crystal	space group	system	functional	median free path (heat carriers) [nm]	median speed (heat carriers) [km/s]	median lifetime (heat carriers) [ps]
Gd4B4O11F2	C2/c	at 600 K	DFT (r2SCAN)	5.3	2.4	2.2
hexagonal graphite (C)	-	at a temperature of 600 K	r2SCAN+rVV10	88	10	3.6
Na<sub>4</sub>O<sub>4</sub>Si	P-1	at a temperature of 600 K	DFT (r2SCAN)	4.6	3.3	1.4
AsBePSn	Cc	at a temperature of 300 K	DFT (r2SCAN)	460	2.7	140
21H-CSi	P3m1	at a temperature of 600 K	DFT (r2SCAN)	140	6.7	18
triclinic WO3	P-1	at 300 K	DFT (r2SCAN)	15	2.8	4.9
Ba<sub>2</sub>O<sub>6</sub>PdZr	Fm-3m	at a temperature of 600 K	DFT (r2SCAN)	20	3.2	4.9
Al<sub>2</sub>O<sub>6</sub>SiZn	C2/c	at a temperature of 600 K	DFT (r2SCAN)	10	3.1	2.9
HgKSnTe<sub>4</sub>Tl	I222	at a temperature of 300 K	r2SCAN+rVV10	14	1.2	8.9
rock-salt NSc	-	at a temperature of 600 K	DFT (r2SCAN)	16	5.7	2.1
Cu<sub>2</sub>Ga<sub>2</sub>S<sub>3</sub>Se	C2	at a temperature of 600 K	DFT (r2SCAN)	76	2.8	25
Nb<sub>2</sub>Se<sub>9</sub>	P-1	at a temperature of 300 K	r2SCAN+rVV10	24	1.6	15
hexagonal Al<sub>2</sub>CaO<sub>4</sub>	-	at a temperature of 600 K	DFT (r2SCAN)	6.6	3.0	1.7
Ca<sub>2</sub>N<sub>2</sub>Ni	I4/mmm	at a temperature of 600 K	DFT (r2SCAN)	15	3.3	4.2
MnIn2F8	C2/m	at 300 K	r2SCAN+U	7.8	2.4	3.0
AlIn<sub>7</sub>Sb<sub>8</sub>	F-43m	at a temperature of 600 K	r2SCAN+rVV10	100	1.9	65
KPrO2	R-3m	at 300 K	DFT (r2SCAN)	20	3.0	6.4
O<sub>3</sub>SrV	P-1	at a temperature of 300 K	r2SCAN+U	8.3	2.6	3.0
Ba<sub>2</sub>N<sub>3</sub>Nb	C2/c	at a temperature of 300 K	DFT (r2SCAN)	22	2.2	9.9
K<sub>4</sub>P<sub>2</sub>Zn	R-3m	at a temperature of 300 K	r2SCAN+rVV10	16	2.2	6.9
AsLaOZn	R-3m	at a temperature of 600 K	DFT (r2SCAN)	32	2.5	11
La<sub>6</sub>O<sub>12</sub>Rh	R-3	at a temperature of 300 K	DFT (r2SCAN)	55	2.7	15
LiMgO<sub>4</sub>P	Pnma	at a temperature of 300 K	DFT (r2SCAN)	20	4.3	4.2
Cd4Te3Se	R3m	at 300 K	r2SCAN+rVV10	90	1.6	48
Ca<sub>3</sub>Cr<sub>3</sub>N<sub>5</sub>	P-1	at a temperature of 300 K	DFT (r2SCAN)	34	3.5	7.9
Ruddlesden-Popper Mn<sub>2</sub>O<sub>7</sub>Sr<sub>3</sub>	-	at a temperature of 600 K	r2SCAN+U	13	3.7	3.5
Al<sub>4</sub>As<sub>2</sub>O<sub>9</sub>	Pbam	at a temperature of 600 K	DFT (r2SCAN)	38	4.0	8.8
Zn3BeS4	R3m	at 600 K	DFT (r2SCAN)	63	2.9	21
CuGaMnSe<sub>3</sub>	Cm	at a temperature of 300 K	DFT (r2SCAN)	96	2.1	41
Ag2GaBS4	I-4	at 300 K	DFT (r2SCAN)	6.9	1.5	5.2
Ba2Cd2O2TeSe	P3m1	at 300 K	r2SCAN+rVV10	18	1.7	12
BaGa<sub>2</sub>Te<sub>4</sub>	Cccm	at a temperature of 600 K	r2SCAN+rVV10	14	1.5	8.6